Calculated properties

With r2SCAN+rVV10, we obtain for HexSH adsorbed on α-cristobalite SiO2(101) with 4.9 single silanols per nm² (adsorbed as the whole molecule, 0.61 per square nanometre) (remark: this method missed its lab check) an electronic adsorption energy ΔE_ads, exothermic negative of -0.82 eV.